We ran DFT-PBE on ordered AgNaCl1.5Br0.5 (Pmm2) ((001) plane strained biaxially by +0.8%) and found that its lattice constant a is 4.099 Å, its lattice parameter b is 5.835 Å, its unit cell dimension c is 7.925 Å, its mass per unit volume is 3.924 g/cm³, its mean nearest-neighbour (NN) spacing is 2.808 Å and its shortest Na–X distance (X in the first shell) is 2.781 Å.